{"compound": "BiNaTeSe", "space_group": "#166", "method": "strained cells' stresses (r²SCAN+rVV10)", "longitudinal modulus CL as entered in AMSET [GPa]": 66}
{"compound": "LuScO3 (lutetium scandate)", "space_group": "#148", "method": "r²SCAN", "net magnetic moment μ [μB/atom]": 0.0}